Simulation summary

- ferroelectric orthorhombic hafnia, Si atom occupying a Hf lattice site (Si_Hf), charge -1, spin 1/2, about C1 symmetry, nucleus: O with 3 Hf at 2.06 to 2.12 Å, 2.79 Å from the atom with the most spin: DFT-HSE06 (remark: the electron may be partly the host's own) ¹⁷O hyperfine coupling (A_xx + A_yy + A_zz)/3 -24.2 MHz, A_dip(¹⁷O) (A∥ = A_iso + 2A_dip) -3.54 MHz, ¹⁷O NQCC 1.60 MHz, EFG asymmetry (V_xx − V_yy)/V_zz 0.73, Voronoi atomic spin population ρ 0.041 electrons, l = 0 projected spin population in the atom's PAW sphere 0.003 electrons
- α-quartz SiO2 (space group P3221), B on Si's site next to interstitial Cu, charge -1, spin 1/2, about C2 symmetry, nucleus: O with 2 Si at 1.61 to 1.62 Å, 4.61 Å from the atom with the most spin, mean of 2 alike: DFT-HSE06 (remark: this charge is never the stable one) ¹⁷O hyperfine coupling (A_xx + A_yy + A_zz)/3 -4.48 MHz, A_dip(¹⁷O) (A∥ = A_iso + 2A_dip) -1.17 MHz, ¹⁷O NQCC -4.86 MHz, EFG asymmetry (V_xx − V_yy)/V_zz 0.33, Voronoi atomic spin population ρ 0.007 electrons, p-orbital spin population in the atom's PAW sphere 0.004 electrons